Simulation summary

Sc3Ga in Pm-3m by GGA-PBEsol -> formation energy from the elements -0.3 eV/atom